Crystal; Symmetry; System; Method; Result; measured
Cr3C2; Fddd, No. 70; -; r²SCAN; "maximum local magnetic moment 1.69 μ_B; μ_0M_s 0.00 T; modulus of the electron spin polarization P(E_F) 0.00 %; energy advantage of parallel spin alignment over the best alternative arrangement -76 meV per magnetic atom"; -
Lu5Sc2NbSn16; P-1; -; r²SCAN; "modulus of elasticity in shear 41 GPa; modulus of elasticity 104 GPa"; -
Co6GaAlB6; Cmcm, No. 63; -; r²SCAN; volume 9.0 A^3/atom; -
V4Mo3Tc; I4/mmm, No. 139; (2 1 3)-oriented surface; r²SCAN; γ_surf 3.30 J m⁻²; -
CoZnGa; P4/nmm, No. 129; -; r²SCAN; "maximum local magnetic moment 0.92 μ_B; μ_0M_s 0.00 T; modulus of the electron spin polarization P(E_F) 0.00 %; energy advantage of parallel spin alignment over the best alternative arrangement -4.8 meV per magnetic atom"; -
Ba2NiNbO6; Fm-3m; -; r²SCAN+U; volume 13.1 A^3/atom; -
MgRh2Ga; P63/mmc, No. 194; (10-11)-oriented surface; r²SCAN; γ_surf 1.51 J m⁻²; -
Sr5Ge2Te2; Cmce; -; r²SCANh; volume 33.1 A^3/atom; -
HfSiS4; C2/m, No. 12; -; HSE; "theoretical smallest valence-to-conduction band separation at the same k-point 2.30 eV; theoretical SOC-corrected band gap 2.26 eV"; -
Cu3PSe2S2; Fmm2, No. 42; -; HSE; theoretical VBM–CBM gap 1.36 eV; -
Sb8O9; C2; no spin; r²SCAN+rVV10; "calculated density 5.59 g/cm3; E_coh 3.93 eV per atom"; -
MgIrO4; P21/c; -; r²SCAN; magnetic moment 0.00 μB per atom; -
Ca15Ga(BO3)(SeO3)15; P1, No. 1; -; r²SCANh; theoretical VBM–CBM gap 4.76 eV; -
YAg7Al6O14; R-3; -; HSE; theoretical VBM–CBM gap 2.83 eV; -
ZnZr2N3; R3m, No. 160; -; r²SCAN; E_form -1.35 eV per atom; -
Pd5Tl3; Pmma, No. 51; -; revTPSS; "calculated density 13.24 g/cm3; density of states at the Fermi energy 0.35 per eV per atom"; -
ordered Sn0.25Ge0.25Si0.5; I-42d, No. 122; -; r²SCAN; E_form 0.10 eV per atom; -
ilmenite-type CdTiO3; -; -; r²SCAN+U; magnetic moment 0.00 μB per atom; -
BeScAlO4; Pnma, No. 62; -; r²SCAN; theoretical VBM–CBM gap 5.06 eV; -
Ba3Al4Sb2Si4O22; P-3, No. 147; -; r²SCAN; bulk modulus K 90 GPa; -
Ga2Al7; R-3m, No. 166; (0001)-oriented surface; r²SCAN; DFT-r2SCAN adsorption energy of atomic chlorine -0.61 eV; -
Al4Nb3O14; P3, No. 143; -; HSE; theoretical smallest valence-to-conduction band separation at the same k-point 1.39 eV; -
Sc5SnB8Sb; P3m1; -; r²SCAN+rVV10; "calculated density 4.80 g/cm3; formation energy with respect to competing phases 103 meV per atom; E_coh 5.97 eV per atom; density of states at the Fermi energy 0.37 per eV per atom"; -
Sr3TeS2; C2/m, No. 12; -; r²SCAN+rVV10; "calculated density 4.15 g/cm3; formation energy with respect to competing phases 46 meV per atom; E_coh 4.71 eV per atom"; -
ZnP2; P21/c; -; r²SCAN; E_form -0.31 eV per atom; ZnP2 (phase not stated): formation enthalpy -101.7 kJ/mol (298 K, relative to white phosphorus)
ZnTa2N4; Fd-3m, No. 227; -; r²SCAN; volume 11.9 A^3/atom; -
Ag6Al10B; R3m, No. 160; -; r²SCAN; magnetic moment 0.00 μB per atom; -
Ti3SiN2; P63/mmc, No. 194; point defect Va_N×; r²SCAN; change in net magnetic moment per vacancy 0.00 μ_B; -
Pr8RhV4O20(AsO4)3; I-42m; -; r²SCAN; "calculated density 5.06 g/cm3; formation energy with respect to competing phases 38 meV per atom"; -
Ba5Bi3; P63/mcm, No. 193; -; r²SCAN+rVV10; volume 44.1 A^3/atom; -
K2Ag8MnAl5F28; P2, No. 3; -; r²SCAN+rVV10; E_form -2.76 eV per atom; -
Ba2Y2Sc6In4O3; I4mm, No. 107; -; r²SCAN; volume 23.0 A^3/atom; -